With r²SCAN, from the Fermi surface, we obtain for In3Rh (P4_2/mnm, tetragonal) an average plasma frequency ω_p of 2.61 eV.
Calculations on Nb4TcTe4 (I4/m) with r²SCAN, from the Fermi surface yield an average plasma frequency ω_p of 1.66 eV.
With r²SCAN, from the Fermi surface, we obtain for AlW2Sc2C2N (P6_3/mmc, hexagonal) an average plasma frequency ω_p of 1.70 eV.
Calculations on C16 Al2Cu with r²SCAN+rVV10, from the Fermi surface yield an average plasma frequency ω_p of 8.57 eV.